Formula	Space group	Method	Volume [Å³ per atom]
Ca2Sr2Rb3CsAs4	Fmm2	r2SCAN meta-GGA	37.9
VKBrCl5	Imm2	DFT-LDA	25.3